[PBEsol+D3] Au2CuAlTe4 [I-42m], Sn substituting for Cu, 1 in 4: D(E) averaged from about 0.4 eV below to about 0.4 eV above EF = 0.469 states/eV per atom
[PBEsol] Fe9Al15O32 [C2/m], Cl_O (site 11 of 12), 1 out of 32 (remark: not the ground state): D(E) averaged from about 0.4 eV below to about 0.4 eV above EF = 0.385 states/eV per atom, electron spin polarization in an energy window around EF = -96.55 %, cell spin magnetic moment = 36 Bohr magnetons, largest on-site spin moment = 3.578 Bohr magnetons
[rVV10] SnPt3S3Se5 [Pm], neutral Sn_Pt (next to 3 S and 3 Se), supercell of 24 atoms: D(E) averaged from about 0.4 eV below to about 0.4 eV above EF = 0.184 states/eV per atom
[PBEsol] calcium titanate-type magnesium aluminate, Ti_Mg, 1 out of 6: ΔE_sub = 2.4 eV
[r2SCAN] ScAg8 [I4/mmm], neutral Sc_i, supercell of 27 atoms: D(E) averaged from about 0.4 eV below to about 0.4 eV above EF = 0.484 states/eV per atom
[rev-vdW-DF2] WMoSSe3 [Pm]: V/N = 20 Å3/atom
[HSE06] YPd2Ga, film with its surfaces parallel to the (100) planes, roughly 7 Å in thickness, outermost Ga sites occupied by Si: work function Φ = 4.2 eV
[r²SCAN+D3(BJ)] TaMo3Se8 [P-6m2]: a = 3.342 angstrom, unit cell dimension c = 25.90 angstrom
[LDA] Rh5Zn, film with its surfaces parallel to the (101) planes, ~10 Å thick ({331} of the parent cubic lattice): work function Φ = 4.8 eV
[HSE06] stannite CdCu2SiTe4, boron dopant on a copper site, 1-in-8 replacement (remark: doubtful: it includes the strain energy of another functional's geometry): ΔE_sub = 4.7 eV
[r2SCAN] SrZn2 [P6/mmm], Ga substituting for Zn, 1 in 24: D(E) averaged from about 0.4 eV below to about 0.4 eV above EF = 0.657 states/eV per atom
[r2SCAN] Ca4MoW2SeO16 [P2]: hole conductivity effective mass (directional harmonic mean) = 2.503 m₀, mixing enthalpy with respect to P2/c Ca2MoWO8 and P2/c Ca2WSeO8 = -0.740 meV atom⁻¹
[PBEsol] Mg6Se2STe3 [P31m]: mean high-frequency relative permittivity = 5.188, long-wavelength refractive index n∞ averaged over polarisation directions = 2.278
[PBEsol] Co2Hf3Si4 [C2/m]: ΔEf = -0.8 eV/atom
[HSE12] Ba8Bi5Te [I-4], Mn substituting for Bi (site 2 of 2), 1 in 10: cell spin magnetic moment = 6 Bohr magnetons, largest on-site spin moment = 5.306 Bohr magnetons
[PBEsol] Sc3GaO6 [Cmc21], Cd_Ga, 1 out of 4 (remark: doubtful): cell spin magnetic moment = 0.319 Bohr magnetons, largest on-site spin moment = 0.069 Bohr magnetons
[SCAN+rVV10] Ni6ZnGa8 [R-3], neutral Ga interstitial, 30-atom cell: D(E) averaged from about 0.4 eV below to about 0.4 eV above EF = 0.268 states/eV per atom
[MEAM (force field)] CoPt2 [Cmcm]: V/N = 14 Å3/atom
[SevenNet-l3i5 (machine-learned potential)] LaAuCuGa2 [P4/nmm]: ΔEf = -0.6 eV/atom
[PBEsol+DMFT] Mn2Ga3 [P4/m], Zn_Ga (next to 8 Ga and 4 Mn), 1 out of 18: maximum PM-phase persistent d-shell moment = 2.785 Bohr magnetons, largest instantaneous d-shell magnetic moment = 3.132 Bohr magnetons
[r2SCAN] Cu2InSeS2 [Cc], (010) surface, 17.4 Å film: work function Φ = 5.6 eV
[r2SCAN] L12 MnPd3 (remark: doubtful): Fermi-surface average of vF = 3.816 10⁵ m/s
[PBEsol] BaPt4In [F-43m], Eu substituting for Ba, 1 in 4: D(E) averaged from about 0.4 eV below to about 0.4 eV above EF = 0.650 states/eV per atom, electron spin polarization in an energy window around EF = 43.15 %, cell spin magnetic moment = 6.527 Bohr magnetons, largest on-site spin moment = 6.589 Bohr magnetons
[rVV10] neodymium bromide [Cmcm], nanosheet, 1L: hole conductivity effective mass (directional harmonic mean) = 1.283 m₀, largest on-site spin moment = 3.044 Bohr magnetons
[PBEsol] PdAu3Al [C2/m]: minimum optical phonon frequency ω_min at the Γ point (imaginary modes negative) = 44.37 cm^-1
[PET-MAD-S 1.6 (machine-learned potential)] SnGe9Si2 [P-4m2], neutral V_Sn, 48-atom supercell, elemental reference states: defect formation energy = 1.9 eV
[r2SCAN] Cd2Zn2STe3 [Amm2], Sb_Te (site 2 of 2), 1 out of 12: a = 4.318 angstrom, unit-cell parameter b = 8.633 angstrom, unit cell dimension c = 12.52 angstrom, average of the 4 shortest interatomic distances from the doping site = 2.671 angstrom, atomic volume change ΔΩ/Ω0 = -0.343 %
[r²SCAN+SOC] LaPdAuIn(11-20) surface [R3m], 9.4 Å thin film: work function Φ = 3.7 eV
[PET-MAD-S 1.6 (machine-learned potential)] Au8In2Ge [Immm]: Voigt–Reuss–Hill shear modulus = 12.23 GPa, Hill-averaged Young's modulus = 35.24 GPa, Poisson's ratio (Voigt–Reuss–Hill average) = 0.441, polycrystalline longitudinal elastic wave velocity vl = 2.791 km/s, S-wave velocity of the polycrystalline material = 0.908 km/s, Debye temperature derived from elastic moduli = 115.1 K
[HISS] chromium sulfide chloride [P3m1], nanosheet, 3-layer: largest on-site spin moment = 3.049 Bohr magnetons
[rVV10] Bi2SSe2 [R3m]: hole conductivity effective mass (directional harmonic mean) = 0.331 m₀
[HSE06] Co2Ni7PtPd2 [I4mm]: D(E) averaged from about 0.4 eV below to about 0.4 eV above EF = 0.364 states/eV per atom, electron spin polarization in an energy window around EF = -36.29 %, largest on-site spin moment = 2.226 Bohr magnetons